When a threefold-coordinated Si atom (C_3≡Si•) near the interface of SiO2 on polar 4H-SiC faces (0.8 Å into the 4H-SiC from interface 1, the Si face, (0001), of 4H-SiC against SiO2, total charge +1, reaction: Si-F → bare Si + F in a nearby bond) is calculated with HISS (remark: one path at one site in one model; the bonds that change differ from those named; an end point may not be fully relaxed; not checked against measurements), the energy of the transition state relative to the neutral passivated site alone and a hole at the valence edge of 4H-SiC is 1.36 eV and the energy of the final state relative to the neutral passivated site alone and a hole at the valence edge of 4H-SiC is -0.69 eV.